{"formula": "skutterudite Ge₃Ir₂Se₃", "xc": "r2SCAN", "mh* (ab plane) [m₀]": 0.17, "hole effective mass along c [m₀]": 0.18}
{"formula": "SrLaMgNbO₆", "sg": "I4̄", "xc": "r2SCAN", "mh* (ab plane) [m₀]": 2.4, "hole effective mass along c [m₀]": 2.9}